With r2SCAN meta-GGA, we obtain for Ge7As5 [Pbam] a formation energy of -0.04 eV per atom. Calculations on orthorhombic TaMoBC [Cmcm, #63] with r2SCAN meta-GGA yield a formation energy of -0.66 eV per atom. With r2SCAN+rVV10, we obtain for U3ScSb5 [P63/mcm] (remark: the magnetic order is undecided) a magnetic moment of 0.85 μB per atom. Calculations on Sr11As6O2 [P-4m2] with r2SCAN meta-GGA yield a shear modulus of 25 GPa and a Young's modulus of 63 GPa. With r2SCAN meta-GGA, we obtain for tetragonal KRaZrSbO6 [P4/nmm, #129] a shear modulus of 102 GPa and a Young's modulus of 252 GPa. Calculations on LiSr2Zn2GaN4 [P21] with r2SCAN meta-GGA yield a bulk modulus of 109 GPa. With HSE06 hybrid DFT, we obtain for monoclinic Sr2Sc2O5 [C2/m, #12] a computed band gap of 5.26 eV. Calculations on monoclinic MgSc8(SH)6Se2S8 [C2, #5] with DD-r2SCANH with spin-orbit coupling yield a computed band gap of 3.28 eV. Calculations on Zr36Ni11N12I [Pmm2] with r2SCAN meta-GGA yield a volume of 16.4 Å³ per atom. With r2SCAN meta-GGA, we obtain for a (0001)-oriented surface of rhombohedral LiTiW3Si8N16 [R3m, #160] a surface energy of 0.26 J/m². Calculations on tetragonal BaAs2N4 [I422, #97] with DD-RSH-CAM yield a computed band gap by DD-RSH-CAM of 5.05 eV. Calculations on tetragonal TiV2W4Hg [P4/nmm, #129] with r2SCAN meta-GGA yield a formation energy of -0.06 eV per atom. With r2SCAN meta-GGA, we obtain for cubic Ti2MnFe [Fm-3m, #225] a shear modulus of 46 GPa and a Young's modulus of 110 GPa. With r2SCAN+rVV10, we obtain for tetragonal Na2Ni4CuSn3 [I4/mmm, #139] a density of 6.67 g/cm³, a cohesive energy of 3.77 eV/atom and a states at Fermi level of 0.513 per eV per atom. With r2SCAN+U, we obtain for monoclinic Tl4PbCdV6O24 [C2/m, #12] a magnetic moment of 0.00 μB per atom. Calculations on Ti6PdAu [Pm-3] with DFT (PBEsol) yield a magnetic moment of 0.00 μB per atom. With r2SCAN meta-GGA, we obtain for tetragonal Sc2Fe3Si5 [P4/mnc, #128] (remark: the magnetic order is undecided) a magnetic moment of 0.00 μB per atom. With HSE06 hybrid DFT, we obtain for BaNiO2 [Cmcm] a computed band gap of 2.68 eV. Experimentally, Ta0.5Hf0.5C (alloy, rock salt, Fm-3m) has a density of 13.6 g/cm³ (X-ray diffraction). With r2SCAN meta-GGA, we obtain for HfTaC2 [Fd-3m] a density of 13.58 g/cm³, an energy above competing phases of -14 meV/atom, a cohesive energy of 8.32 eV/atom and a states at Fermi level of 0.27 per eV per atom. With r2SCAN meta-GGA, we obtain for a (310)-oriented surface of tetragonal CoNiB [P4/mbm, #127] a surface energy of 2.81 J/m². With r2SCANh, we obtain for triclinic Li12Hf5TiN12 [P1, #1] a computed band gap with spin-orbit coupling of 2.54 eV, a density of 6.82 g/cm³ and an energy above competing phases of 11 meV/atom. With r2SCAN+rVV10, we obtain for a (100)-oriented surface of orthorhombic SrPr2Sc2O7 [Cmc21, #36] (against: Si) (remark: from the mean of two faces 0.5 eV apart; about 0.4 eV less on a face of like energy; 4f levels left out) a semilocal ionisation energy of 4.86 eV and a semilocal electron affinity of 0.42 eV. Calculations on a substitutional P impurity at the S site in rhombohedral ordered CaSe0.5S0.5 [R-3m, #166] with the study of a defect (r2SCAN+rVV10, against HSE06's band edges) yield a defect's formation energy in mid-gap, under the growth that favours it of 0.66 eV. With r2SCAN meta-GGA, we obtain for orthorhombic Zr12Al3N4 [Pmm2, #25] a density of 5.98 g/cm³, an energy above competing phases of 71 meV/atom, a cohesive energy of 6.18 eV/atom and a states at Fermi level of 0.45 per eV per atom.